Task: estimate the r²SCAN result for an O atom (bonded to 1 In, 1 Ga and 2 Zn at 1.97 to 2.23 Å) in low-density non-crystalline InGaZnO4 (mass density 4.75 g/cm³) (quenched sample no. 5, free of defects) (remark: such values missed their lab check; a learned potential made the glass).
Answer: quadrupole coupling C_Q of ¹⁷O -2.11 MHz and field-gradient asymmetry η 0.46